First-principles data

scheelite-type barium molybdate(VI)
functional: WC
remark: doubtful: it includes the strain energy of another functional's geometry
ΔH$_{f}$: -2.59 eV/atom
observed: formation enthalpy -370 kcal/mol (298 K)

rhombohedral ordered Ga$_{1.5}$Al$_{0.5}$NP(11-20) slab (No. 160), 5.3 Å slab
functional: r²SCAN
γ$_{surf}$: 0.82 J/m2

trigonal Ca$_{3}$PdAl$_{3}$Ge$_{2}$ (No. 157), Si atom occupying a Ge lattice site, 1 in every 6 substituted
functional: HSE
DOS within ~0.4 eV of E$_{F}$: 0.313 states/eV per atom

LuTaN2O (Fmmm)
functional: HSE
hole effective mass (harmonic mean over directions): 0.345 m₀
median energy of optical excitations: 6.226 eV

orthorhombic Zr$_{2}$CoPt (No. 26)
functional: HSE
DOS within ~0.4 eV of E$_{F}$: 0.562 states/eV per atom

rhombohedral Hf$_{4}$NbC$_{4}$N (No. 166)
functional: SG4
DOS within ~0.4 eV of E$_{F}$: 0.228 states/eV per atom

orthorhombic La$_{3}$RhO$_{7}$ (No. 63)
functional: MACE-MPA-0 (machine-learned potential)
ΔH$_{f}$: -2.76 eV/atom

trigonal Ti$_{3}$MoAl$_{2}$(11-20) slab (No. 164), 8.9 Å slab
functional: r²SCAN+rVV10
work function Φ: 4.68 eV

orthorhombic BaAl$_{2}$Se$_{4}$ (No. 66)
functional: GGA-PBEsol
bulk modulus K: 31 GPa

tetragonal Rh$_{4}$Co$_{5}$(100) slab (No. 139), 7.7 Å slab
functional: GGA-PBEsol
net magnetic moment μ: 1.19 μ_B/atom

rhombohedral In$_{4}$Ga$_{3}$Sb$_{7}$ (No. 146), neutral Sb vacancy (site 1 of 3), 28 atoms per supercell
functional: r²SCAN
average outward movement of the atoms coordinating the defect site: -0.262 Å
maximum atomic displacement in the host lattice: 1.016 Å

ZrNbN (P4/nmm), (100) surface, 4.9 Å film
functional: r²SCAN
mean nearest-neighbour (NN) spacing: 2.121 Å
slab thickness between the outermost nuclei: 3.272 Å
shortest nearest-neighbor distance: 2.007 Å

CaCuAs (P-6m2), (11-20) surface, 4.1 Å film
functional: LDA
theoretical minimum direct energy gap: 0.198 eV

MoReS3Se (P2/m), sheet, 2 layers
functional: rev-vdW-DF2
work function Φ: 4.23 eV

Heusler Ni$_{2}$MnSn(110) slab (No. 225), 8.4 Å slab
functional: MACE-MPA-0 (machine-learned potential)
γ$_{surf}$: 1.28 J/m2

tetragonal ReCr$_{2}$O$_{6}$(101) slab (No. 136), 8.0 Å slab
functional: GGA-PBEsol
γ$_{surf}$: 1.48 J/m2

tetragonal indium orthoarsenate (No. 141)
functional: WC
electron band mass: 0.22 m₀

tetragonal Fe$_{2}$Pt(001) slab (No. 141), 11.3 Å slab
functional: GGA-PBEsol
DOS within ~0.2 eV of E$_{F}$: 1.078 states/eV per atom
spin polarization P close to the Fermi level: -46.76 %
largest single-site spin moment (m$_{max}$): 2.925 Bohr magnetons

monoclinic SrTlO$_{2}$Br(001) slab (No. 11), 16.4 Å slab
functional: WC
ionisation energy: 4.90 eV

tetragonal MgYSn$_{2}$(100) slab (No. 139), 4.5 Å slab
functional: r²SCAN
γ$_{surf}$: 0.71 J/m2

Fe2CoNi4 (I4/mmm), (110) surface, 7.0 Å film
functional: GGA-PBEsol
DOS within ~0.2 eV of E$_{F}$: 1.312 states/eV per atom
spin polarization P close to the Fermi level: -69.79 %
largest single-site spin moment (m$_{max}$): 2.925 Bohr magnetons

LiLa2ReO6 (P21/c), (010) surface, 8.5 Å film
functional: r²SCAN+rVV10
net magnetic moment μ: 0.20 μ_B/atom

Ag10Te4SeS (C2)
functional: OFR2
remark: doubtful: it includes the strain energy of another functional's geometry
alloy formation enthalpy from the C2/c parent compounds Ag$_{5}$Te$_{2}$Se and Ag$_{5}$Te$_{2}$S: 0.005 meV atom⁻¹

tetragonal BaAu$_{2}$(110) slab (No. 141), 9.4 Å slab
functional: r²SCAN
mean nearest-neighbour (NN) spacing: 2.937 Å
slab thickness between the outermost nuclei: 7.627 Å
shortest nearest-neighbor distance: 2.732 Å

Y6ZnSe5 (C2/m), neutral Zn-on-Se antisite (site 3 of 3), 36-atom cell, from the pure elements
functional: HSE
remark: doubtful: it includes the strain energy of another functional's geometry
E$_{f}$: 3.60 eV

tetragonal YOs$_{2}$Si$_{2}$(100) slab (No. 139), 8.2 Å slab
functional: r²SCAN
DOS within ~0.2 eV of E$_{F}$: 0.786 states/eV per atom

tetragonal Nb$_{4}$O$_{5}$ (No. 137)
functional: r²SCAN+rVV10
remark: doubtful: a missing or small moment may come from starting with too little spin, or none
DOS within ~0.4 eV of E$_{F}$: 0.289 states/eV per atom

LiAg3Ru2O6 (C2/m), (010) surface, 4.4 Å film
functional: BEEF-vdW
remark: doubtful: it includes the strain energy of another functional's geometry
γ$_{surf}$: 1.06 J/m2

copper mercury tin telluride (Cu₂HgSnTe₄) (Fmm2, orthorhombic)
functional: PET-MAD-S 1.6 (machine-learned potential)
volume per atom: 30.4 A^3/atom

orthorhombic SrInSn$_{4}$(010) slab (No. 71), 10.5 Å slab
functional: HSE
work function Φ: 4.00 eV

tetragonal Ni$_{3}$Pt$_{5}$Si$_{8}$Ge$_{8}$ (No. 139)
functional: r²SCAN
DOS within ~0.4 eV of E$_{F}$: 0.324 states/eV per atom
alloy formation enthalpy from the P4/mmm parent compounds NiSiGe and PtSiGe: 13.80 meV atom⁻¹

RuPt (C2/m), Zn substituting for Pt, 1 in 18
functional: HSE
substitutional energy: -0.98 eV